Calculated properties

Ca2Mg3La (P4/mmm, No. 123) was studied in DFT-LDA, where its density of states within about 0.2 eV of the Fermi level equals 1.037 states/eV per atom.

Ag substituting for In in rock-salt InP (Fm-3m) (3.7% Ag) was studied in DFT (r2SCAN), where its lattice constant a equals 5.484 Å, its mean distance from the doped site to its 6 nearest neighbours equals 2.699 Å and its change in volume per atom equals -0.660 %.

Within DFT (PBEsol), v_{Ir}^{0} (site 4 of 5) in Hf3TiIr12 (P4/mmm, No. 123) (32-atom cell, from the pure elements) is found to have a formation energy of 2.91 eV.

Within DFT (r2SCAN), a (100)-oriented surface of Ce2Pd2Pb (P4/mbm, No. 127) (7.8 Å film) is found to have a surface energy of 1.31 J/m2.

A (100)-oriented surface of SrRhPdP2 (I-4m2, No. 119) (4.1 Å film) was studied in DFT (r2SCAN), where its surface energy equals 0.85 J/m2.

Ni3PdAu2Zn2 (Fmmm, No. 69) was studied in SevenNet-l3i5 (machine-learned potential), where its volume equals 14.1 Å³/atom.

Within hybrid DFT (HSE06), Ba2SrCaS4 (Cmmm, No. 65) is found to have a mean distance from Ba to its 6 nearest neighbours of 3.087 Å.

Si substituting for O (3-fold site) in monoclinic ZrO2 (P21/c) (1 in 16) was studied in hybrid DFT (HSE06), where its substitution energy equals 9.62 eV.

Within DFT (PBEsol), ZnGeWO6 (P-31c, No. 163) is found to have a shear modulus (Hill average) of 101.3 GPa, a Young's modulus (Hill average) of 263.1 GPa, an elastic constant C11 of 345.9 GPa, an elastic constant C12 of 173.2 GPa, an elastic constant C13 of 147.6 GPa and an elastic constant C33 of 328.9 GPa.

Fe2Co2Ni (I4mm, No. 107) was studied in DFT (PBEsol) (remark: without LO-TO splitting), where its highest zone-center phonon frequency equals 308 cm-1.

Within hybrid DFT (HSE06), a (11-20) film of V3PO7 (about 8 Å thick (on the ordered crystal's own axes), with Mn for the outermost V) is found to have a largest spin moment on one atom of 4.230 μB.

Vanadium at the Nb position in Ta2NbMoSe8 (P-6m2, No. 187) (1 in 4) was studied in BEEF-vdW, where its density of states within about 0.4 eV of the Fermi level equals 0.554 states/eV per atom, its net spin moment of the cell equals 0.034 μB and its largest spin moment on one atom equals 0.002 μB.

Within DFT (PBEsol), CoPtCu2 (P4mm) is found to have a density of states within about 0.4 eV of the Fermi level of 0.784 states/eV per atom, a spin polarisation near the Fermi level of -46.93 % and a largest spin moment on one atom of 1.708 μB.

Al_{Co} (next to 4 Si) in Y2Co4Si3P (P4mm, No. 99) (1 in 16) was studied in optPBE-vdW, where its density of states within about 0.4 eV of the Fermi level equals 0.636 states/eV per atom, its spin polarisation near the Fermi level equals 7.14 %, its net spin moment of the cell equals 2.24 μB and its largest spin moment on one atom equals 0.320 μB.

Within DFT (PBEsol), HfTi3Zn8 (P3m1, No. 156) is found to have a density of states within about 0.4 eV of the Fermi level of 0.707 states/eV per atom, a spin polarisation near the Fermi level of -10.85 % and a largest spin moment on one atom of 1.065 μB.

Within vdW-DF3-opt2, a 2D sheet of AlPSe3 (R3, No. 146) (4 layers) (remark: doubtful) is found to have an ionization energy of 4.20 eV.

A (110)-oriented surface of Au4Ag3Al (P4/mmm, No. 123) (8.4 Å film) was studied in hybrid DFT (HSE06) (remark: doubtful), where its work function equals 4.45 eV.

Within DFT-LDA, a (100)-oriented surface of Cd3Zn2S5 (Imm2, No. 44) (7.9 Å film) (remark: doubtful: it includes the strain energy of another functional's geometry) is found to have a surface energy of 0.61 J/m2.

Va_{Ta}^{0} in Ta2VPd9 (P4/mmm, No. 123) (24-atom cell) was studied in DFT (PBEsol) (remark: not the ground state), where its density of states within about 0.4 eV of the Fermi level equals 0.569 states/eV per atom, its spin polarisation near the Fermi level equals 56.68 %, its net spin moment of the cell equals 2.44 μB and its largest spin moment on one atom equals 1.554 μB.

Within DFT (r2SCAN), Na substituting for Ca (next to 3 Ag, 6 P and 3 Zn) in Ca3Ag2Zn2P4 (P-3m1) (1 in 9) is found to have a substitution energy of 1.48 eV.

Cu_{i}^{0} in Au8CuIn2 (Immm, No. 71) (33-atom cell) was studied in mBEEF, where its density of states within about 0.4 eV of the Fermi level equals 0.309 states/eV per atom.

Sc5Bi4Se (I4/mmm, No. 139) was studied in vdW-DF2 (remark: doubtful: it includes the strain energy of another functional's geometry), where its formation energy equals -0.75 eV/atom.

Ru2CuAl3 (Pmma, No. 51) was studied in HSE12s, where its theoretical band gap equals 0.00 eV.

Within r²SCAN+rVV10, Mg5Ta3N8 (R-3m, No. 166) is found to have a density of states within about 0.4 eV of the Fermi level of 0.152 states/eV per atom.

MgHfRhGa (F-43m, No. 216) was studied in DFT (r2SCAN), where its density of states within about 0.4 eV of the Fermi level equals 0.422 states/eV per atom.

Within r²SCAN+SOC, a neutral W vacancy (next to 6 Ta and 2 W) in Ta2W3 (R-3m) (35-atom cell, Ta-rich) is found to have a formation energy of 3.30 eV.

The (0001) surface of SnSb3 (R-3m) (11.0 Å film) was studied in r²SCAN+SOC, where its work function equals 4.62 eV.

Within hybrid DFT (HSE06), Sc_{Nb} in rhombohedral perovskite KNbO3 (1 in 7) is found to have a theoretical widest gap near the Fermi level of 2.971 eV, a theoretical gap between filled and empty levels of 0.000 eV and a largest spin moment on one atom of 0.122 μB.

Within DFT (r2SCAN), the (110) surface of La6Co2N (C2/m) (3.7 Å film) is found to have a mean distance to the nearest neighbour of 2.311 Å, a distance between the film's outermost nuclei of 3.149 Å and a shortest distance between two atoms of 2.203 Å.

A (11-20)-oriented surface of Y2CuAl3 (P3m1, No. 156) (6.6 Å film) was studied in BEEF-vdW, where its density of states within about 0.2 eV of the Fermi level equals 0.796 states/eV per atom.

Within PBEsol+DMFT, v_{Co}^{0} (next to 10 Co and 2 Ge) in Co8Ge (I4/mmm, No. 139) (27-atom cell) is found to have a largest lasting moment of a d shell in the paramagnet of 1.010 μB and a largest instantaneous moment of a d shell of 1.666 μB.

A (110)-oriented surface of W5Ag2 (C2/m, No. 12) (13.1 Å film) was studied in hybrid DFT (HSE06) (remark: doubtful: it includes the strain energy of another functional's geometry), where its surface energy equals 2.92 J/m2.